Calculated properties

[optB88-vdW on rev-vdW-DF2 geometries] bare Al(111), ordered monolayer of C6H6O (R-OH → RO* + ½ H2, R = phenyl), 4.84 molecules per nm², 2 per cell (remark: this kind of calculation missed its lab check; such changes were mostly too negative; noisy by about 0.05 eV; a thicker slab binds a little more weakly): change in work function after coating (Δφ) = -0.23 eV
[DFT (r2SCAN)] amorphous In-Ga-Zn-O (In:Ga:Zn = 2:1:3), O atom (bonded to 2 In, 1 Ga and 1 Zn; 3.31 Å from the defect) at an O vacancy (charge +2; the missing O was bonded to 1 Ga and 2 Zn; nearest metals Zn at 2.0 Å, Ga at 2.4 Å, Zn at 2.7 Å, Zn at 2.8 Å and Ga at 3.3 Å) (remark: such values missed their lab check; a learned potential made the glass; includes a lasting rearrangement of the glass): ¹⁷O C_Q = 2.91 MHz, quadrupole asymmetry parameter η = 0.14
[HSE06 on r²SCAN geometries] amorphous In-Ga-O with In:Ga = 1:2, O atom (bonded to 1 In and 2 Ga; 3.83 Å from the defect) at interstitial H (charge -1; as H on metal; nearest metals Ga at 1.8 Å, In at 2.0 Å, In at 2.7 Å, Ga at 3.2 Å and In at 3.4 Å) (remark: such values missed their lab check; a learned potential made the glass; usually not the lowest form at this charge; the sign means little, as η is near 1): ¹⁷O C_Q = 5.01 MHz
[G0W0@ωB97X-D3(BJ)//ωB97X-D3(BJ)] gaseous SiMe3(NC4H8), name: trimethyl(pyrrolidino)silane: binding energy of occupied level 7, counted from the highest, with levels of like energy grouped = 13.5 eV, binding energy of occupied level 8, counted from the highest, with levels of like energy grouped = 13.7 eV, binding energy of occupied level 9, counted from the highest, with levels of like energy grouped = 14.2 eV, binding energy of occupied level 10, counted from the highest, with levels of like energy grouped = 14.9 eV, binding energy of occupied level 11, counted from the highest, with levels of like energy grouped = 14.9 eV, binding energy of occupied level 12, counted from the highest, with levels of like energy grouped = 16.4 eV
[PBE0-D3(BJ)/SMD//B3LYP-D4 with 12 explicit outer waters] aqueous ligand-exchange step [TeO(OH)5]⁻ + C4H6O6 = [Te(C4H3O6)(OH)4]⁻ + 2 H2O, ligand, in any protonation state: L-tartrate (remark: not checked against measurements, and ωB97M-V/SMD's mean absolute error on binding constants is 2.5 log units): base-10 logarithm of the equilibrium constant at 25 °C = 7.3
[HSE06 ΔSCF on r²SCAN+rVV10 geometries] pristine (010) facet of β-phase Ga2O3, F atom (in F4Mo; bonded to Mo, and to Ga of the surface; F-Mo 1.99 Å, F-surface Ga 1.94 Å) of reacted MoF6 (split into F4Mo (on Ga and O) and 2 × F (on Ga)), surface coverage 0.73 nm⁻² (remark: not checked against measurements; the surface is metastable, as it has a lower form; other products may be lower; less sure, as electrons probably drifted into a level that the hole pulls down): ΔBE(F 1s) vs. F bonded to Mo in MoF6(g) = -1.42 eV
[r²SCAN on r²SCAN+rVV10 geometries] α-cristobalite SiO2 (101) with silanol number αOH = 4.9 nm⁻² (single silanols), C atom (in C4H11O2Si; bonded to 2 H, O and C; one of 2 alike) of the adsorbed product of the step O-Si(OEt)3* → O-SiH(OEt)2* + MeCH=O (earlier: Si(OEt)4 binds at O-H and loses OEt as EtOH), surface coverage 0.61 nm⁻² (remark: the product may have lower forms): Bader charge on C in the ground state = 0.48 e, q_Bader(C) with the core hole (hole charge included) = -0.60 e, Bader electrons gained by the adsorbate upon core-hole creation (overestimates the charge transfer) = 0.08, CLS_max − CLS_min for C 1s over like atoms (initial state) = 0.06 eV
[RPBE//r²SCAN+rVV10] (0001) surface of β-Si3N4 terminated by OH (6.0 nm⁻²) and NH (6.0 nm⁻²), etch step (*N)2(*NH)SiF + HF(g) → (*N)(*NH)SiF2 + *NH (HF breaking the Si-N back bond (to *N)), simulation cell of 1.50 nm² (remark: r2SCAN+rVV10 missed its lab check on barriers; a higher saddle may lie on the way; the saddle may be that of another motion; the surface is metastable, as it has a lower form): reaction barrier measured from the adsorbed initial state = 1.45 eV
[optB88-vdW on rev-vdW-DF2 geometries] bare Co(0001), ordered monolayer of the carboxylic acid C12H22O2 (R-COOH → RCOO* + ½ H2, R = undec-10-enyl), 3.81 molecules per nm², 1 per cell (remark: this kind of calculation missed its lab check; such changes were mostly too negative; noisy by about 0.05 eV): change in work function after coating (Δφ) = -1.07 eV
[HSE06 on r²SCAN+rVV10 geometries] bilayer of GaSe-type GaInS2 (S-Ga-In-S from the bottom) on PtSe2 in AbC AbbA stacking, site order bottom to top, uppercase = anion, coherently strained layers (remark: not checked against measurements): energy of the top of the valence band measured from the vacuum level on the upper side, at 0.24 of the distance from Γ to K = -6.407 eV, layer 1 character of the valence-band maximum (bottom layer = 1) = 73 %, layer 2 character of the valence-band maximum (bottom layer = 1) = 27 %, CBM energy vs. the upper vacuum level (at 0.44 of Γ→M) = -4.472 eV, contribution of layer 1 from the bottom to the conduction band minimum = 96 %, contribution of layer 2 from the bottom to the conduction band minimum = 4 %
[r²SCAN+rVV10] otherwise H-covered Ge(001)-2×1, reaction SnCl4(g) → SnCl3* + Cl* (dissociative adsorption; SnCl3 goes to the Sn atom and Cl to the Ge atom) at neighbouring atoms of two dimers in one row (bare Ge and bare Sn), 2.56 nm² cell: formed Sn-Sn bond length in the final state (FS) = 2.82 Å, formed Cl-Ge bond length in the final state (FS) = 2.19 Å
[ωB97M-V with measured sublimation enthalpies and rev-vdW-DF2's formation energy of the solid] reaction TiCpCl3(g) + 2 SiH3CH3(g) → TiSi2(s) + CpH(g) + 2 CH4(g) + 3 HCl(g) (remark: this method missed its lab check): change in enthalpy on reaction, ΔH, at 298 K = 1.59 eV